{"compound": "InPt₂", "space_group": "#194", "system": "at p = 10 GPa", "method": "DFT-HSE06", "calculated bandgap energy [eV]": 0.00}
{"compound": "Ni₇Ta", "space_group": "#12", "system": "ISPIN = 1", "method": "DFT-r2SCAN", "average DOS within approximately ±0.4 eV of the Fermi level [states/eV per atom]": 1.340, "total energy relative to the FM-initialised calculation [meV per Ni atom]": 12.63}